First-principles data

According to ωB97X-D3(BJ), gaseous Sb4⁻ (doublet, anion of: tetraantimony) has a least positive Hirshfeld partial charge among the antimony atoms of -0.33 e, a most positive Sb net atomic charge by Hirshfeld partitioning of -0.17 e, a least positive Hirshfeld spin population of any antimony atom of 0.01 and a maximum Hirshfeld net spin (α − β) at any one antimony centre of 0.49.